Calculated properties

the gas-phase dissociative ionization e⁻ + PMe2(NEt2) → PMe2⁺ + NEt2 + 2 e⁻ by PBE0-D3(BJ)//ωB97X-D3(BJ) (remark: not checked against measurements) -> thermochemical threshold energy at 0 K 10.73 eV
gas-phase ion-pair formation e⁻ + SiMe3Et → SiMe2Et⁺ + CH3⁻ + e⁻ by r2SCAN-D4//ωB97X-D3(BJ) (remark: not checked against measurements) -> thermochemical threshold energy at 0 K 9.96 eV
gas-phase ion-pair formation e⁻ + SiMe2(NCO) → SiMe(NCO)⁺ + CH3⁻ + e⁻ by PBE0-D3(BJ)//ωB97X-D3(BJ) (remark: not checked against measurements) -> thermochemical threshold energy at 0 K 10.77 eV
gas-phase dissociative ionization e⁻ + Si(NMe2)2(OH) → Si(NMe2)2⁺ + OH + 2 e⁻ by r2SCAN-D4//ωB97X-D3(BJ) (remark: not checked against measurements) -> thermochemical threshold energy at 0 K 10.83 eV
the gas-phase ion-pair formation e⁻ + BH(NMe2)2 → BH(NMe2)⁺ + NMe2⁻ + e⁻ by r2SCAN-D4//ωB97X-D3(BJ) (remark: not checked against measurements) -> thermochemical threshold energy at 0 K 10.58 eV
the gas-phase dissociative ionization e⁻ + SiEt3Cl → SiEt3 + Cl⁺ + 2 e⁻ by B2GP-PLYP-D3(BJ)//ωB97X-D3(BJ) (remark: not checked against measurements) -> thermochemical threshold energy at 0 K 17.91 eV
gas-phase dissociative electron attachment e⁻ + Si(nPr)Cl3 → SiCl3⁻ + nPr by r2SCAN-D4//ωB97X-D3(BJ) (remark: not checked against measurements) -> thermochemical threshold energy at 0 K 0.84 eV
gas-phase dissociative electron attachment e⁻ + SiCpH → SiCp + H⁻ by ωB97M-V//ωB97X-D3(BJ) (remark: not checked against measurements) -> thermochemical threshold energy at 0 K 2.39 eV
appearance of O⁺ from gaseous PO(OH)2 under electron impact (co-products: P(OH)2 + 2 e⁻) by PBE0-D3(BJ)//ωB97X-D3(BJ) (remark: not checked against measurements) -> thermochemical threshold energy at 0 K 19.17 eV
gas-phase dissociative electron attachment e⁻ + ZnH(tBu) → Zn(tBu) + H⁻ by CCSD(T)//ωB97X-D3(BJ) (remark: not checked against measurements) -> thermochemical threshold energy at 0 K 2.49 eV
the gas-phase dissociative ionization e⁻ + W(PF3) → W + PF3⁺ + 2 e⁻ by CCSD(T)//ωB97X-D3(BJ) (remark: not checked against measurements; includes a large, rough spin-orbit shift; a ground state's spin is unsure) -> thermochemical threshold energy at 0 K 12.20 eV
gas-phase dissociative electron attachment e⁻ + BMe2(CH2tBu) → BMe(CH2tBu)⁻ + CH3 by B2GP-PLYP-D3(BJ)//ωB97X-D3(BJ) (remark: not checked against measurements) -> thermochemical threshold energy at 0 K 4.10 eV
V⁺ + NH2 + 2e⁻ product channel in the electron ionization of gas-phase V(NH2) by B2GP-PLYP-D3(BJ)//ωB97X-D3(BJ) (remark: not checked against measurements) -> thermochemical threshold energy at 0 K 9.91 eV
electron-induced dipolar dissociation of gaseous InCl2(NH2) into InCl2⁺ and NH2⁻ by PBE0-D3(BJ)//ωB97X-D3(BJ) (remark: not checked against measurements) -> thermochemical threshold energy at 0 K 10.38 eV
the gas-phase dissociative ionization e⁻ + CFBr3 → CBr3⁺ + F + 2 e⁻ by r2SCAN-D4//ωB97X-D3(BJ) -> thermochemical threshold energy at 0 K 12.10 eV
the gas-phase dissociative electron attachment e⁻ + SeMe2 → SeMe⁻ + CH3 by ωB97M-V//ωB97X-D3(BJ) (remark: not checked against measurements) -> thermochemical threshold energy at 0 K 0.94 eV
SeF3⁺ formation from gas-phase SeOF3 (e⁻ + SeOF3 → SeF3⁺ + O + 2e⁻) by CCSD(T)//ωB97X-D3(BJ) (remark: not checked against measurements) -> thermochemical threshold energy at 0 K 11.35 eV
gas-phase dissociative ionization e⁻ + Hf(NMe2)(OH)2 → Hf(OH)2⁺ + NMe2 + 2 e⁻ by PBE0-D3(BJ)//ωB97X-D3(BJ) (remark: not checked against measurements) -> thermochemical threshold energy at 0 K 10.21 eV
gas-phase ion-pair formation e⁻ + Si2H5(NiPr2) → SiH3SiHN(CH(CH3)2)2⁺ + H⁻ + e⁻, parent molecule: (diisopropylamino)disilane by B2GP-PLYP-D3(BJ)//ωB97X-D3(BJ) (remark: not checked against measurements) -> thermochemical threshold energy at 0 K 8.73 eV
gas-phase dissociative electron attachment e⁻ + Al(NEt2)3 → Al(NEt2)2⁻ + NEt2 by PBE0-D3(BJ)//ωB97X-D3(BJ) (remark: not checked against measurements) -> thermochemical threshold energy at 0 K 2.63 eV
gas-phase dissociative electron attachment e⁻ + CoMe(CO)2 → Co(CO)2 + CH3⁻ by CCSD(T)//ωB97X-D3(BJ) (remark: not checked against measurements) -> thermochemical threshold energy at 0 K 1.69 eV
gas-phase dissociative ionization e⁻ + iPrOH → OiPr + H⁺ + 2 e⁻, parent molecule: isopropanol by B2GP-PLYP-D3(BJ)//ωB97X-D3(BJ) (remark: this method's mean absolute error is over its lab check's limit) -> thermochemical threshold energy at 0 K 17.98 eV
the gas-phase dissociative electron attachment e⁻ + InCl2(OH2) → InCl(OH2)⁻ (as loosely held pieces) + Cl by ωB97M-V//ωB97X-D3(BJ) (remark: not checked against measurements) -> thermochemical threshold energy at 0 K 1.66 eV
gas-phase dissociative ionization e⁻ + iPrCpH → C7H9 (SMILES C[CH]C1=CC=CC1) + CH3⁺ + 2 e⁻, parent molecule: 1-isopropylcyclopentadiene by r2SCAN-D4//ωB97X-D3(BJ) -> thermochemical threshold energy at 0 K 12.53 eV